First-principles data

compound & space group & case & lab value & functional & remark & result \\
\hline
Ba$_{2}$LaTaO$_{6}$ & No. 148 & (0001) in-plane biaxial strain of +4.5% & - & PBE & - & calculated E$_{g}$^dir 3.272 eV \\
Hf$_{3}$ZrSe$_{8}$ & No. 12 & - & - & TPSS & doubtful: it includes the strain energy of another functional's geometry & enthalpy of formation -1.23 eV atom⁻¹ \\
diamond (C) & - & (111) in-plane biaxial strain of -1% & unstrained C (diamond, Fd-3m): smallest direct gap = 7.4 eV (single crystal, 300 K, type IIa, optical) & HSE06@PBE & - & calculated E$_{g}$^dir 6.762 eV \\
gamma-Zn$_{3}$P$_{2}$O$_{8}$ & No. 14 & +2% uniaxial deformation along [010], cell otherwise fixed & - & PBEsol & - & average nearest-neighbor distance ⟨d$_{NN}$⟩ 1.640 Å; minimum distance from Zn to its nearest neighbors 1.936 Å; longest center-to-vertex distance in the Zn coordination polyhedron 2.280 Å \\